Simulation summary

At the r²SCAN level, Pb3Ge2HgTe6 in C2/m shows an E$_f$ of -0.23 eV/atom.